First-principles data

Ba3ZnO (Pm-3m) by r²SCAN+rVV10 → stiffness coefficient c11 55.7 GPa, stiffness coefficient c12 22.7 GPa, stiffness coefficient c44 14.2 GPa
CuSeO4·5H2O (P-1) by r²SCAN+rVV10 → stiffness coefficient c24 1.5 GPa, stiffness coefficient c25 -5.5 GPa, stiffness coefficient c26 2.4 GPa, stiffness coefficient c34 -2.7 GPa, stiffness coefficient c35 -0.8 GPa, stiffness coefficient c36 -1.0 GPa
W5Si3 (I4/mcm) by DFT-r2SCAN → stiffness coefficient c11 506 GPa, stiffness coefficient c12 210 GPa, stiffness coefficient c13 179 GPa, stiffness coefficient c33 454 GPa, stiffness coefficient c44 114 GPa, stiffness coefficient c66 161 GPa
LaYRh2 intermetallic (Amm2) by DFT-r2SCAN → stiffness coefficient c11 116 GPa, stiffness coefficient c12 83.6 GPa, stiffness coefficient c13 87.8 GPa, stiffness coefficient c22 119 GPa, stiffness coefficient c23 63.4 GPa, stiffness coefficient c33 118 GPa